crystal & symmetry & case & method & E_f [eV atom⁻¹] \\
\hline
tetragonal Fe2Y3B2N3 & I4/mmm & in the ferromagnetic phase & PBEsol & -1.30 \\